{"compound": "yttrium scandium nitride YSc₄N₅", "space_group": "C2/m, monoclinic", "method": "MACE-MPA-0 (machine-learned potential)", "lowest zone-center optical phonon frequency (negative if imaginary) [1/cm]": 166.9}
{"compound": "AlVC2", "space_group": "P63mc", "method": "DFT-PBEsol", "lowest zone-center optical phonon frequency (negative if imaginary) [1/cm]": 116.7}